First-principles data

orthorhombic Y4CN (Imma, no. 74), (110) surface plane, 10.0 Å film
functional: TM
density of electronic states g(E) within roughly 0.2 eV on either side of the Fermi level: 0.818 states/eV per atom